Crystal  Case  Functional  Remark  Integrated s spin density within the atom's PAW sphere [electrons]  np↑ − np↓ within the atomic PAW sphere [electrons]
InGaZnO₄ in the amorphous phase  O atom (neighbours Ga at 1.82 Å (which has 3 O), Ga at 1.84 Å (4 O), Zn at 1.99 Å (4 O); 3.09 Å from the defect) at an O vacancy (charge +1; the missing O was bonded to 1 In, 1 Ga and 2 Zn; nearest metals Ga at 1.9 Å, Zn at 2.0 Å, In at 2.5 Å, Zn at 2.6 Å and Zn at 3.3 Å)  HSE06 on r2SCAN geometries  a learned potential made the glass; it may ionize in a larger cell; this form is never the stable one in HSE06  0.005  0.032